Calculated properties

Formula  Case  Functional  Remark  Quadrupole coupling C_Q of ⁶⁷Zn [MHz]
melt-quenched amorphous InGaZnO$_4$ (quench rate 270 K/ps)  Zn atom (bonded to 5 O; to 4 O without the defect; 3.02 Å from the defect) at an O vacancy (charge +2; the missing O was bonded to 1 Ga and 2 Zn; nearest metals Ga at 2.0 Å, Ga at 3.0 Å, Zn at 3.0 Å, Zn at 3.0 Å and Ga at 3.1 Å)  HSE06 on r²SCAN geometries  such values missed their lab check; a learned potential made the glass; includes a lasting rearrangement of the glass  15.3